Simulation summary

CuGaCl4 [P222, orthorhombic]
functional: r2SCAN meta-GGA
formation energy from the elements: -1.09 eV atom⁻¹

rhombohedral TmOF
functional: r2SCAN meta-GGA
formation energy from the elements: -4.29 eV atom⁻¹

Ir3Zn [I4/mmm, tetragonal]
functional: r2SCAN meta-GGA
formation energy from the elements: -0.08 eV atom⁻¹

Co2NiGa3 [P-3m1, trigonal]
functional: r2SCAN meta-GGA
formation energy from the elements: -0.25 eV atom⁻¹

K3Na3La4O9 [R3m, rhombohedral]
functional: r2SCAN meta-GGA
formation energy from the elements: -2.58 eV atom⁻¹

Ca3La8N9H2 [R3m, rhombohedral]
functional: r2SCAN+rVV10
formation energy from the elements: -1.37 eV atom⁻¹

Y2O2S [Immm]
functional: r2SCAN meta-GGA
formation energy from the elements: -3.44 eV atom⁻¹

Y5IrPt2Sb2 [Cmcm, orthorhombic]
functional: r2SCAN+rVV10
formation energy from the elements: -1.16 eV atom⁻¹